r2SCAN+rVV10 shifted to the HSE06 gap run on Cs2ReO3Cl3 (Pnma, #62) finished: energy at which direct absorption first reaches 1 per micrometre = 3.60 eV, calculated absorption onset relative to the band gap = 0.01 eV, energy at which direct absorption first reaches 10 per micrometre = 4.58 eV, α_dir(589 nm) = 0.00 per μm, ideal solar cell efficiency for a 0.5 μm thick absorber with direct absorption only = 0.8 %
r2SCAN+rVV10 shifted to the HSE06 gap run on C18H16N4O (C2/c, #15) finished: energy at which direct absorption first reaches 1 per micrometre = 3.80 eV, calculated absorption onset relative to the band gap = 0.07 eV, energy at which direct absorption first reaches 10 per micrometre = 3.80 eV, α_dir(589 nm) = 0.00 per μm, ideal solar cell efficiency for a 0.5 μm thick absorber with direct absorption only = 0.3 %
r2SCAN+rVV10 shifted to the HSE06 gap run on CsIBr4 (C2/c, #15) finished: energy at which direct absorption first reaches 1 per micrometre = 3.00 eV, calculated absorption onset relative to the band gap = 0.12 eV, energy at which direct absorption first reaches 10 per micrometre = 3.34 eV, α_dir(589 nm) = 0.00 per μm, ideal solar cell efficiency for a 0.5 μm thick absorber with direct absorption only = 4.6 %
r2SCAN shifted to the HSE06 gap run on AgCO2N3 (Pbcm) finished: energy at which direct absorption first reaches 1 per micrometre = 4.06 eV, calculated absorption onset relative to the band gap = 0.07 eV, energy at which direct absorption first reaches 10 per micrometre = 4.62 eV, α_dir(589 nm) = 0.00 per μm, ideal solar cell efficiency for a 0.5 μm thick absorber with direct absorption only = 0.0 %
r2SCAN+rVV10 shifted to the HSE06 gap run on C22H12Cl2N2O (P-1, #2) finished: energy at which direct absorption first reaches 1 per micrometre = 2.85 eV, calculated absorption onset relative to the band gap = 0.01 eV, energy at which direct absorption first reaches 10 per micrometre = 2.92 eV, α_dir(589 nm) = 0.00 per μm, ideal solar cell efficiency for a 0.5 μm thick absorber with direct absorption only = 3.7 %
r2SCAN+rVV10 shifted to the HSE06 gap run on C11H14ClN3O (P2_1, #4) finished: energy at which direct absorption first reaches 1 per micrometre = 4.14 eV, calculated absorption onset relative to the band gap = 0.00 eV, energy at which direct absorption first reaches 10 per micrometre = 4.18 eV, α_dir(589 nm) = 0.00 per μm, ideal solar cell efficiency for a 0.5 μm thick absorber with direct absorption only = 0.0 %
r2SCAN+rVV10 shifted to the HSE06 gap run on TbAg(C2O4)(SO4)·H2O (C2/m, #12) (remark: 4f levels left out) finished: energy at which direct absorption first reaches 1 per micrometre = 4.67 eV, calculated absorption onset relative to the band gap = 0.05 eV, energy at which direct absorption first reaches 10 per micrometre = 4.86 eV, α_dir(589 nm) = 0.00 per μm, ideal solar cell efficiency for a 0.5 μm thick absorber with direct absorption only = 0.0 %
r2SCAN+U shifted to the HSE06 gap run on KCo(HCO2)3 (P6_322, #182) finished: energy at which direct absorption first reaches 1 per micrometre = 4.94 eV, calculated absorption onset relative to the band gap = 0.03 eV, energy at which direct absorption first reaches 10 per micrometre = 6.07 eV, α_dir(589 nm) = 0.00 per μm, ideal solar cell efficiency for a 0.5 μm thick absorber with direct absorption only = 0.0 %